Q: What does r2SCAN give for an additional Ar atom in a-MoN (averaged over cells) (remark: not checked against measurements; the glass itself settled at a site, which makes this unsure; a saddle's energy may be too low, if the glass itself settled; a most stable site has a host atom moved to another place, and a lower one may have been missed; leaves out a cell with no converged saddle; a learned potential made the glass)?
A: The zero-point energy correction to the activation energy for diffusion is 0.02 eV.